First-principles data

| Crystal | Symmetry | System | Theory | Calculated energy gap [eV] | lab value |
|---|---|---|---|---|---|
| Ta2Si | I4/mcm | -1.2% biaxial strain in the (110) plane | HSE06 | 0.0 | unstrained Ta2Si (I4/mcm): band gap 0 eV (metallic, no gap) |